Calculated properties

r2SCAN gives the (112) surface of BaNiIn2 in Cmcm (no spin) a surface energy of 0.69 J/m².